DFT results

According to scalar-relativistic CCSD(T), the Si–Te pair (neutral atoms, isolated) (lowest-energy electronic solution found, head-on encounter, energy as E$_{CM}$) (remark: not checked against measurements) has an apsis of the collision at 1000 eV of 0.558 angstrom and an apsis of the collision at 3000 eV of 0.3753 angstrom.
At the RPBE ΔSCF on r2SCAN+rVV10 geometries level, a surface Ni atom (bonded to 4 Si, and to O of the adsorbate; 0.1 Å above the adsorbate-free surface's top heavy atom) beside intact adsorbed HCOOH on pristine NiSi(010) in the Pnma setting with b as the smallest lattice parameter (surface coverage 0.89 nm⁻²) (remark: its lab check passed, but had no case like this; the thin slab distorts; the surface is metastable, as it has a lower form) shows a nickel 2p3/2 core-electron binding energy shift (ΔCEBE) from the same level in the substrate of -0.96 eV.
According to HSE06 on r2SCAN geometries, an O atom (bonded to 1 In, 1 Ga and 2 Zn at 1.88 to 2.17 Å) in amorphous indium gallium zinc oxide with an atomic ratio of In:Ga:Zn = 2:1:3 (no defects, quench #2) (remark: such values missed their lab check; a learned potential made the glass) has a ¹⁷O QCC (C_Q) of -4.36 MHz.
At the r2SCAN with semicore states level, an O atom (bonded to 2 In and 2 Ga at 1.89 to 2.39 Å) in low-density a-InGaZnO$_{4}$ model with ρ = 5.53 g·cm⁻³ (no defects, quench #5) (remark: such values missed their lab check; a learned potential made the glass) shows a ¹⁷O QCC (C_Q) of 3.22 MHz.